First-principles data

DFT-PBE run on CuF2 (cupric fluoride), nanosheet finished: ionization potential (IP) = 7.61 eV
DFT (LDA) run on HfZrS4, sheet, +2.4% uniaxial strain along a shortest lattice vector finished: ionization potential (IP) = 6.59 eV
DFT (LDA) run on InGaSSe, nanosheet finished: ionization potential (IP) = 5.92 eV
HSE06@PBE run on Zr4S5Se3, sheet finished: ionization potential (IP) = 6.38 eV
HSE06@PBE run on ZrSnS4, nanosheet finished: ionization potential (IP) = 7.12 eV
HSE06@PBE run on AsSbSe3, nanosheet (remark: doubtful) finished: ionization potential (IP) = 5.40 eV
hybrid DFT (HSE06) run on MoSeTe, nanosheet finished: ionization potential (IP) = 5.38 eV
WC run on GaTe (gallium(II) telluride), nanosheet, uniaxial strain of +6% in the sheet plane, transverse to the shortest primitive vector, no Poisson relaxation finished: ionization potential (IP) = 5.22 eV
r2SCAN+D3(BJ) run on Bi2Se3 (bismuth(III) selenide), nanosheet finished: ionization potential (IP) = 5.81 eV
hybrid DFT (HSE06) run on CrPO4 (chromium(III) phosphate), nanosheet finished: ionization potential (IP) = 9.21 eV
DFT (LDA) run on In6TeS2Se3, sheet, -1.2% biaxial strain in its plane finished: ionization potential (IP) = 6.09 eV
vdW-DF-cx run on ordered W0.5Mo0.5S2, nanosheet finished: ionization potential (IP) = 5.87 eV
DFT-PBE run on Sb2Se3, sheet finished: ionization potential (IP) = 5.48 eV
DFT-PBE run on AuInSe2, nanosheet finished: ionization potential (IP) = 4.53 eV
AM05 run on ScSnSbS4, nanosheet (remark: doubtful) finished: ionization potential (IP) = 5.32 eV
PBEsol+D3 run on GaSe, sheet finished: ionization potential (IP) = 5.88 eV
optB88-vdW run on ordered Hf0.5Ti0.5S2, nanosheet, in the unit cell of HfTiSe4 finished: ionization potential (IP) = 6.75 eV
hybrid DFT (HSE06) run on Bi2Te3 (bismuth(III) telluride), nanosheet finished: ionization potential (IP) = 5.75 eV
LAK run on In5GaTe2Se4, nanosheet, ε_biax = +1.5% in plane (remark: doubtful) finished: ionization potential (IP) = 5.98 eV
DFT (r2SCAN) run on MnFeP2Te6, sheet finished: ionization potential (IP) = 4.74 eV
DFT-PBEsol run on Y2OSe2, nanosheet, in the unit cell of Bi2OSe2 finished: ionization potential (IP) = 4.81 eV
DFT-PBEsol run on GeBi2Te4, nanosheet, uniaxial Δa/a0 = +1%, with a the shortest lattice vector (remark: doubtful) finished: ionization potential (IP) = 4.66 eV
DFT-PBE run on MoSe2 (molybdenum diselenide), nanosheet, uniaxial Δa/a0 = +0.5%, with a the shortest lattice vector finished: ionization potential (IP) = 5.34 eV
rSCAN run on CoBr2 (cobalt bromide), nanosheet finished: ionization potential (IP) = 6.65 eV